First-principles data

We ran r²SCAN on r²SCAN+rVV10 geometries on an O atom (bonded to Ru, and to Si of the surface; one of 2 alike) of intact adsorbed RuO4 on Si(111), with one H on each top Si atom (coverage 0.87 per nm²) (remark: at best metastable, as a reacted form is lower; a bond of the surface opens) and found that its Bader charge of O (ground state) is -1.14 e and its range of the initial-state O 1s shifts over the like atoms (highest less lowest) is 0.19 eV. When Ta at the Σ11 (113)[1-10] symmetric tilt grain boundary in bcc Mo (one solute atom per 0.99 nm²) is calculated with RPBE (remark: only its sign in r2SCAN was checked against measurements), the Rice-Wang change in the work of separation per solute atom (negative if embrittling) (solute at its most stable site on either fracture surface) is 0.46 eV. We ran PBEsol ΔSCF on r²SCAN+rVV10 geometries on a C atom (bonded to 3 H and Al; one of 2 alike) of intact adsorbed AlMe3 on pristine CoSi2(111) terminated by a complete Si–Co–Si triple layer (areal coverage of 0.91 per square nanometer) (remark: its lab check passed, but had no case like this; at best metastable, as a reacted form is lower) and found that its core-level C 1s binding energy (from the Fermi level, calibrated to one measured line) is 282.95 eV. When a C atom (in C3H6O; bonded to 3 H and C; one of 2 alike) of reacted acetone (turned into C4H9O (with CH3 from the slab, on Si)) on low-cristobalite SiO2 (101) facet carrying trimethylsilyloxy groups at 2.4/nm² and OH at 2.4/nm² (areal coverage of 0.61 per square nanometer) is calculated with r²SCAN on r²SCAN+rVV10 geometries (remark: one of several forms of this termination; other products may be lower), the Bader charge of C (ground state) is 0.01 e, the Bader charge of C (with the core hole, counting its charge) is -1.12 e and the adsorbate's gain of Bader electrons with the core hole (which overstates the charge transfer) is 0.23.